First-principles data

Within PBE, a niobium-on-platinum substitution (next to 6 Te) in PtSeTe in P-3m1 (1 out of 8) is found to have a lattice constant a of 3.806 Å, a lattice constant c of 13.05 Å, a mean distance from the doped site to its 6 nearest neighbours of 2.808 Å and a change in volume per atom of 15.62 %.